We ran r2SCAN on diffusion of the interstitial F along the (101) twin boundary in MnP-type NiSi (remark: not checked against measurements; some host atoms leave their sites in the lowest form) and found that its segregation energy relative to the same defect in bulk NiSi (negative = favourable) is -2.46 eV.